First-principles data

| formula | space group | functional | magnetic moment per atom [μ_B/atom] |
|---|---|---|---|
| LaCo3 | R-3m, No. 166 | r2SCAN meta-GGA | 1.0 |
| HfRu11 | P-62m, No. 189 | r2SCAN meta-GGA | 0.0 |